Simulation summary

compound, case, theory, remark, axial hyperfine parameter b of ⁹¹Zr (defined by A∥ = a + 2b) [MHz]
baddeleyite (zirconia), "substitutional carbon on the oxygen site neighboring substitutional carbon on the oxygen site, charge +1, spin 1/2, on the O site with 3 Zr at a mean 2.09 Å and the O site with 3 Zr at a mean 2.09 Å, about C1 symmetry, nucleus: Zr with 6 O at 2.06 to 2.22 Å and 1 C at 2.38 Å, 2.38 Å from the atom with the most spin", DD-PBE0 on HSE06 geometries, "hardly checked against measurements for such a metal; the orbital term is left out, and may be large; the isotropic part lacks core polarization", -2.65